Simulation summary

compound; symmetry; system; functional; remark; energy of formation [eV]
Zr3AlS; Cmcm; neutral Al interstitial, 30-atom cell, from the pure elements; DFT (r2SCAN); -; 2.23
K3TeH; Pm-3m; neutral K vacancy, 40-atom cell, from the pure elements; DFT (PBEsol); doubtful; 2.43
LaZnAl2Si; I4mm; neutral Si-on-Zn antisite, 25-atom cell, from the pure elements; MACE-MPA-0 (machine-learned potential); -; 0.40
hexagonal Ti6RuAlC4; No. 187; V(Ti)^{×} center (site 3 of 3), 48-atom cell, chemical potentials of the pure elements; DFT (PBEsol); -; 8.03
monoclinic Ta3RuSe8; No. 8; Ta(i)^{×} center, 24-atom cell, chemical potentials of the pure elements; PET-OMAD-S (machine-learned potential); doubtful: it includes the strain energy of another functional's geometry; 0.11
In4TeS3; Pm; neutral In vacancy (site 1 of 4), 32-atom cell, from the pure elements; hybrid DFT (HSE06); doubtful: it includes the strain energy of another functional's geometry; 3.51
orthorhombic Rh2AgZn3; No. 65; V(Zn)^{×} center (14-fold site), 24-atom cell, chemical potentials of the pure elements; vdW-DF3-opt1; doubtful: it includes the strain energy of another functional's geometry; 2.30
orthorhombic AuAg4In7; No. 38; B(i)^{×} center, 24-atom cell, chemical potentials of the pure elements; r2SCAN+SOC; doubtful: it includes the strain energy of another functional's geometry; 1.68
tetragonal PbO; No. 87; Pb(i)^{×} center, Pb-rich environment, 24 atoms per supercell; rev-vdW-DF2; -; 1.41
Zr3Pt4Sb4; I-42m; neutral Sb vacancy (8-fold site), 33-atom cell, from the pure elements; r2SCAN+D3(BJ); -; 5.01
monoclinic Ca2Pt2GaSn3; No. 8; Ca(Pt)^{×} center (next to 3 Ca, 2 Ga and 4 Sn), 32-atom cell, chemical potentials of the pure elements; r2SCAN+SOC; doubtful: it includes the strain energy of another functional's geometry; 2.96
Mn3AlB4; Pmmm; neutral B vacancy (3-fold site), 32-atom cell, from the pure elements; DFT (r2SCAN); doubtful: the cell may not be fully relaxed; 0.99
La5As4Bi; R-3m; neutral La vacancy (site 1 of 3), 40-atom cell, from the pure elements; DFT (r2SCAN); -; 7.10
tetragonal ordered GaAs0.75Sb0.25; No. 121; V(Ga)^{×} center, 40-atom cell, chemical potentials of the pure elements; r2SCAN+D4; -; 3.21
trigonal ordered HfS1.25Se0.75; No. 156; V(Se)^{×} center (site 1 of 3), 36-atom cell, chemical potentials of the pure elements; PET-OMat-S+D3(BJ) (machine-learned potential); -; 3.13
tetragonal ScMnRuSi2; No. 119; Si(Sc)^{×} center, 25-atom cell, chemical potentials of the pure elements; DFT (r2SCAN); -; 4.48
W3VS7Se; Pm; neutral S vacancy (site 1 of 7), 24-atom cell, from the pure elements; MACE-MPA-0 (machine-learned potential); doubtful: it includes the strain energy of another functional's geometry; 2.26
rhombohedral CaMg2Pt9; No. 166; V(Pt)^{×} center (6-fold site), 36-atom cell, chemical potentials of the pure elements; hybrid DFT (HSE06); doubtful: it includes the strain energy of another functional's geometry; 1.95
hexagonal Ni3Ge; No. 194; Ni(Ge)^{×} center, Ni-rich environment, 24 atoms per supercell; MACE-MPA-0 (machine-learned potential); -; 0.14
orthorhombic Cd3ZnSn2O8; No. 44; Cd(Sn)^{×} center, 28-atom cell, chemical potentials of the pure elements; DFT (r2SCAN); -; 4.78
monoclinic PtAu2Cu3; No. 12; V(Cu)^{×} center (next to 6 Au, 4 Cu and 2 Pt), 36-atom cell, chemical potentials of the pure elements; DFT (PBEsol); -; 0.90
V2Te3; R-3c; neutral V vacancy, 30-atom cell, Te-rich; SCAN+rVV10; doubtful: it includes the strain energy of another functional's geometry; 0.90
tetragonal Zr4ZnGa; No. 124; V(Zr)^{×} center, 24-atom cell, chemical potentials of the pure elements; TM; doubtful: it includes the strain energy of another functional's geometry; 3.69
Ba5Ag3; Fmmm; neutral He interstitial, 32-atom cell, Ba-rich; MACE-MPA-0 (machine-learned potential); -; -0.10
tetragonal Cs2RuCl2Br4; No. 139; V(Ru)^{×} center, 36-atom cell, chemical potentials of the pure elements; DFT (r2SCAN); doubtful: it includes the strain energy of another functional's geometry; 4.90
Ge3Si2; I-4m2; neutral Si vacancy (site 2 of 2), 30-atom cell, Si-rich; hybrid DFT (HSE06); doubtful: it includes the strain energy of another functional's geometry; 3.41
tetragonal CaRu2BGe2; No. 123; Ca(Ru)^{×} center, 24-atom cell, chemical potentials of the pure elements; DFT (r2SCAN); -; 2.76
trigonal InGa2Al5N8; No. 156; V(N)^{×} center (site 7 of 8), 64-atom cell, chemical potentials of the pure elements; PET-OMat-S+D3(BJ) (machine-learned potential); -; 3.94
tetragonal Sc5IrPt4; No. 123; V(Sc)^{×} center (site 2 of 3), 40-atom cell, chemical potentials of the pure elements; PET-OMAD-S (machine-learned potential); -; 2.97
cubic MnNi2Zn; No. 225; Ni(Mn)^{×} center, 32-atom cell, chemical potentials of the pure elements; SOGGA; doubtful: it includes the strain energy of another functional's geometry; 0.19
monoclinic Pt5NiGeSi2; No. 8; V(Pt)^{×} center (11-fold site), 27-atom cell, chemical potentials of the pure elements; DFT (PBEsol); -; 0.73
orthorhombic VPt2Pd6; No. 69; v(Pt)^{×} center, 27-atom cell, chemical potentials of the pure elements; hybrid DFT (HSE06); doubtful: it includes the strain energy of another functional's geometry; 1.31